Calculated properties

formula; system; theory; remark; mean distance from H to 6 La neighbours (for the defect's H, 70-site cell, one k-point) [Å]
hexagonal La2O3; hydrogen–vacancy defect pair (H_i–v_O), charge +1, at a 6-fold site of O, D3d symmetry; HSE06 at r2SCAN's lattice; the H fills the vacancy; 2.820